First-principles data

ScMgIr₄ in F4̄3m, #216 / r2SCAN / formation enthalpy: -0.54 eV per atom
NbV3W4 in P4/mmm / r2SCAN / formation enthalpy: -0.04 eV per atom
Nb₅Ir₄Pt in P4/mmm, #123 / r2SCAN / formation enthalpy: -0.62 eV per atom
Li₃AsSe₄ in Pmn2₁, #31 / r2SCAN / formation enthalpy: -0.84 eV per atom
Ca₂Ni₄InSi₃ in P4̄m2, #115 / r2SCAN / formation enthalpy: -0.51 eV per atom
Y₄Ni₃Ga₁₆ in P4/mmm, #123 / r2SCAN / formation enthalpy: -0.54 eV per atom
La₄PtGa₃ in Pmm2, #25 / r2SCAN / formation enthalpy: -0.80 eV per atom
ThMgGe₂ in I4/mmm, #139 / r2SCAN / formation enthalpy: -0.59 eV per atom
Sr₃YSe₄ in Cmmm, #65 / r²SCAN+rVV10 / formation enthalpy: -2.27 eV per atom
Sr₂Ga₃Si in P6̄m2, #187 / r2SCAN / formation enthalpy: -0.57 eV per atom
Tl₃Tm₂ScTe₆ in C2/m, #12 / r²SCAN+rVV10 / formation enthalpy: -1.16 eV per atom
Fe₂RhO in P3m1, #156 / r2SCAN / formation enthalpy: -0.61 eV per atom